DFT results

freestanding Hf0.5Zr0.5O2 membrane with (111) faces and 5 cation layers, derived from the centrosymmetric Pbcn polymorph, indexed on a 4.9 × 5.7 × 5.2 Å cell, Hf and Zr in alternate planes, at -1.5% biaxial strain, bare
functional: r2SCAN+rVV10
remark: not checked against measurements; it may have no barrier to the lower form; only metastable; the k-mesh can miss a band edge
ionization energy (IE) of the surface toward which the polarization points: 7.24 eV
IE of the P⁻ face: 7.13 eV
χ (P⁺ surface): 3.11 eV
EA of the negatively polarized surface: 3.00 eV
computed E_gap (counting any surface states): 4.1 eV